Simulation summary

Compound	Symmetry	Case	Method	Remark	net magnetic moment μ [Bohr magnetons per atom]
Ni2SbPS6	P31m	-	HSE06	-	0.20
monoclinic VHfSe4	P21/c, No. 14	-	PBEsol	-	0.17
FeCoB	Fmmm	-	LDA	-	0.87
cubic NiMoSi	F-43m, No. 216	(1 1 0) surface plane, 5.9 Å film	PBE	-	0.19
monoclinic Mn5CaS6	C2/m, No. 12	(1 0 0) surface plane, 16.6 Å film	LDA	not the ground state	1.94
tetragonal Ni2PdCo2	I4mm, No. 107	(1 1 0) surface plane, 5.3 Å film	LDA	-	1.06
NiPSe2S	-	isolated sheet	PBE	not the ground state	0.37
monoclinic Cr2NiTe4	C2/m, No. 12	-	WC	-	0.79
rhombohedral ReLi2Cl6	R-3, No. 148	isolated sheet, 1 layer	HSE06@PBE	-	0.33
tetragonal Cu2CeGe2	I4/mmm, No. 139	-	PBEsol	-	0.12
tetragonal Ni2Pt3Co	P4/mmm, No. 123	-	PBEsol	-	0.70
hexagonal VPtSi	P63/mmc, No. 194	(10-10) surface plane, 7.3 Å film	PBEsol	-	0.00
Co2Cu2Al	I4/mmm	(001) surface, 21.9 Å film	PBE	-	0.29
monoclinic Ni2Pd2PtCoFe6	Cm, No. 8	-	BLYP	-	1.63
tetragonal VTiO4	P-421m, No. 113	(1 0 0) surface plane, 4.6 Å film	vdW-DF-cx	-	0.17
RhCo2	Immm	(010) surface, 9.0 Å film	LDA	-	1.53
L12 FePd3	-	(1 1 1) surface plane, 4.4 Å film	PBEsol	-	1.04
trigonal CuNiCo	P3m1, No. 156	(11-20) surface plane, 3.8 Å film	PBE	-	0.85
cubic Ti2CoFe	Fm-3m, No. 225	-	r2SCAN	doubtful	0.24
chromium triiodide (CrI3)	-	isolated sheet	PBE	-	0.75
orthorhombic cerium tritelluride (CeTe3)	Cmcm, No. 63	-	PBE+D3(BJ)	-	0.17
orthorhombic CoFe2	Fmmm, No. 69	(1 0 0) surface plane, 4.3 Å film	PBE	-	2.48
orthorhombic InIrCo3Fe3	Pmmm, No. 47	-	PBEsol	-	1.72
CaMn2Ge2	I4/mmm	(100) surface, 3.9 Å film	PBEsol	-	1.26